Simulation summary

Calculations on a (100)-oriented surface of In2SSe in Pmn2_1 (thickness t = 8.1 Å) with HSE06@PBE yield a CBM depth below vacuum of 4.25 eV.
With LAK, we obtain for a 2D slab of AsCrS4 (remark: not the ground state) a CBM depth below vacuum of 5.41 eV.
Calculations on a 2D slab of Mo2STe3 in Cm (thickness of 2 layers) with HSE06@PBE (remark: doubtful) yield a CBM depth below vacuum of 3.34 eV.
With HSEsol, we obtain for a 2D slab of BiSbSnTe4 in R3m (thickness of 2 layers) (remark: doubtful) a CBM depth below vacuum of 4.53 eV.
Calculations on a 2D slab of BiSb3Se3Te3 in Cm (number of layers: 1) with DFT-HSE06 (remark: doubtful) yield a CBM depth below vacuum of 4.64 eV.
Calculations on a 2D slab of 24H-cadmium iodide (thickness of 4 layers) with PBE+D3(BJ) yield a CBM depth below vacuum of 3.94 eV.
Calculations on a (11-20)-oriented surface of HgO2Zn in P3m1 (thickness t = 8.3 Å) with DFT-PBEsol yield a CBM depth below vacuum of 5.22 eV.
With vdW-DF, we obtain for a (100)-oriented surface of MgSiO3 (magnesium metasilicate) in C2/m (thickness t = 18.5 Å) a CBM depth below vacuum of 3.14 eV.
Calculations on a (311)-oriented surface of Ge (germanium) (d_slab = 8.7 Å, hydrogen termination) with DFT-HSE06 yield a CBM depth below vacuum of 3.42 eV.
With DFT (LDA), we obtain for a (11-20)-oriented surface of NaYO2 (sodium yttrium oxide) in R-3m (thickness t = 6.8 Å) a CBM depth below vacuum of 1.95 eV.
Calculations on a (010)-oriented surface of HgMg2Se4Zn in Cm (thickness t = 4.2 Å) with DFT-PBEsol yield a CBM depth below vacuum of 3.73 eV.
Calculations on a (11-20)-oriented surface of Al2GaInP4 in P3m1 (thickness t = 9.8 Å) with DFT-PBE yield a CBM depth below vacuum of 3.80 eV.